{"formula": "a parallel bilayer of CdBr2 in AbC BcA stacking", "case": "sites lettered from the bottom, anions in capitals", "xc": "HSE06 on r2SCAN+rVV10 geometries", "remark": "not checked against measurements", "absolute Γ-point VBM position (referenced to the vacuum above) [eV]": -7.988, "VBM weight on layer 1 from the bottom [%]": 50, "VBM weight on layer 2 from the bottom [%]": 50, "CBM energy at the Γ point referenced to the top-surface vacuum level [eV]": -3.682, "fraction of the CBM probability density in layer 1 from the bottom [%]": 50, "fraction of the CBM probability density in layer 2 from the bottom [%]": 50}
{"formula": "a bilayer of ZrSSe (Se-Zr-S from the bottom) on ZrSSe (S-Zr-Se from the bottom) in AbC AbC stacking", "case": "sites lettered from the bottom, anions in capitals", "xc": "HSE06 on r2SCAN+rVV10 geometries", "remark": "not checked against measurements", "absolute Γ-point VBM position (referenced to the vacuum above) [eV]": -6.407, "VBM weight on layer 1 from the bottom [%]": 50, "VBM weight on layer 2 from the bottom [%]": 50, "CBM at M vs. vacuum (top surface) [eV]": -5.000, "fraction of the CBM probability density in layer 1 from the bottom [%]": 50, "fraction of the CBM probability density in layer 2 from the bottom [%]": 50}
{"formula": "ZrS₂-supported PtSSe layer (Se-Pt-S bottom to top) in AbC BcA registry", "case": "stacking notation starts at the bottom, capitals mark anions, common in-plane lattice imposed on the layers", "xc": "HSE06 on r2SCAN+rVV10 geometries", "remark": "not checked against measurements", "valence-band maximum (VBM) energy referenced to the upper vacuum level, at a fraction 0.41 of the path from Γ to K [eV]": -6.966, "VBM weight on layer 1 from the bottom [%]": 2, "VBM weight on layer 2 from the bottom [%]": 98, "CBM at M vs. vacuum (top surface) [eV]": -5.889, "fraction of the CBM probability density in layer 1 from the bottom [%]": 99, "fraction of the CBM probability density in layer 2 from the bottom [%]": 1}
{"formula": "bilayer of ZrSSe (S-Zr-Se from the bottom) on ZrS₂ in AbC AcB stacking", "case": "stacking notation starts at the bottom, capitals mark anions, common in-plane lattice imposed on the layers", "xc": "LDA", "remark": "not checked against measurements", "E_VBM − E_vac (top side) [eV]": -5.876, "E_CBM − E_vac (top side) [eV]": -5.530}
{"formula": "bilayer of GaSe-type GaInS2 (S-Ga-In-S from the bottom) on HfSe2 in AbC AbbA stacking", "case": "stacking notation starts at the bottom, capitals mark anions, common in-plane lattice imposed on the layers", "xc": "rev-vdW-DF2", "remark": "not checked against measurements", "E_VBM − E_vac (top side) [eV]": -6.018, "E_CBM − E_vac (top side) [eV]": -5.534}
{"formula": "1L AgScP₂S₆ (CuInP₂S₆ prototype)", "case": "relaxed from a polar starting point, upward polarization", "xc": "PBEsol with spin-orbit coupling", "remark": "not checked against measurements; it has no polar well", "valence band maximum relative to the vacuum above (at M) [eV]": -6.059, "conduction band minimum at K relative to the top vacuum level [eV]": -4.186}